Calculated properties

According to r²SCAN, Nb$_{11}$RuSi$_{24}$ [C2] has a shear modulus μ of 121 GPa and an elastic modulus of 295 GPa.
At the r2SCAN+rVV10 level, InSeS [P2$_1$/c] shows a shear modulus μ of 18 GPa and an elastic modulus of 47 GPa.
At the r²SCAN level, Ba2LuH3O2 [Cccm] shows a shear modulus μ of 40 GPa and an elastic modulus of 97 GPa.
At the r²SCAN level, Rb$_3$W$_2$O$_8$ [P$\bar{1}$] shows a shear modulus μ of 14 GPa and an elastic modulus of 36 GPa.
At the r²SCAN level, CuGa$_2$AsSe$_2$ [I$\bar{4}$m2] shows a shear modulus μ of 36 GPa and an elastic modulus of 92 GPa.
At the r²SCAN level, In$_5$As$_3$P$_2$ [Imm2] shows a shear modulus μ of 31 GPa and an elastic modulus of 80 GPa.
According to r²SCAN, Mo2OsIr2N [P3m1] has a shear modulus μ of 193 GPa and an elastic modulus of 492 GPa.
According to r²SCAN, Cu$_2$B$_2$O$_3$I$_2$ [C2] has a shear modulus μ of 14 GPa and an elastic modulus of 34 GPa.
According to r²SCAN, Si$_3$O$_6$S [P2$_1$] has a shear modulus μ of 34 GPa and an elastic modulus of 70 GPa.
According to r2SCAN+U, Y7TiGeW7O32 [P1] has a shear modulus μ of 65 GPa and an elastic modulus of 171 GPa.
At the r2SCAN+U level, ScWO$_5$ [C2/c] shows a shear modulus μ of 22 GPa and an elastic modulus of 54 GPa.
According to r2SCAN+U, Hf$_3$WMo(PO$_4$)$_6$ [R3] has a shear modulus μ of 51 GPa and an elastic modulus of 134 GPa.
According to r2SCAN+D4, arsenic triselenide [P$\bar{1}$] has a shear modulus μ of 6 GPa and an elastic modulus of 16 GPa. In the lab, As2Se3 (amorphous) shows a shear modulus of 8 GPa. In the lab, As2Se3 (amorphous, glass) shows a Young's modulus of 18.3 GPa.
According to r2SCAN+U+rVV10, MnReSbO$_7$ [P$\bar{3}$] has a shear modulus μ of 30 GPa and an elastic modulus of 76 GPa.
At the r²SCAN level, Sc$_2$TaN$_2$ [P4/nmm] shows a shear modulus μ of 119 GPa and an elastic modulus of 297 GPa.
At the r2SCAN+rVV10 level, Cs2AgLaCl6 [Fm-3m] shows a shear modulus μ of 10 GPa and an elastic modulus of 26 GPa.
At the r²SCAN level, Hf$_8$HgZn$_2$C$_6$Bi [P2$_1$/m] shows a shear modulus μ of 96 GPa and an elastic modulus of 237 GPa.
According to r²SCAN, Sc$_2$Fe$_2$RuAl [Cmcm] has a shear modulus μ of 57 GPa and an elastic modulus of 148 GPa.
According to r²SCAN, Nb$_{13}$Co$_{11}$Ge$_{12}$ [Pm] has a shear modulus μ of 91 GPa and an elastic modulus of 235 GPa.
According to r2SCAN+rVV10, SbAs$_3$Se$_6$ [P2$_1$/m] has a shear modulus μ of 11 GPa and an elastic modulus of 30 GPa.
According to r²SCAN, CaYZn$_4$ [Imm2] has a shear modulus μ of 35 GPa and an elastic modulus of 88 GPa.
At the r²SCAN level, FeNi$_3$ [Cmmm] shows a shear modulus μ of 96 GPa and an elastic modulus of 250 GPa.
At the r²SCAN level, Th$_4$MnFe$_3$Si$_4$ [P$\bar{4}$2m] shows a shear modulus μ of 51 GPa and an elastic modulus of 126 GPa.
At the r²SCAN level, Er$_2$ZrNi$_2$ [P$\bar{1}$] shows a shear modulus μ of 19.6 GPa and an elastic modulus of 54.4 GPa.